r2SCAN predicts that Cu solute at the Σ9(114)[1-10] STGB in fcc Ir (most compressed Ir substitutional site, solute coverage 1/1.25 nm⁻²) (remark: this method missed its lab check) has a segregation energy from a substitutional site in bulk Ir (negative if bound) of -0.08 eV.